According to GGA-PBE, ordered In₀.₅Ga₀.₅N (P3m1, #156) (+2.4% uniaxial strain along [1-100]) has an atomic volume of 14.1 A^3/atom.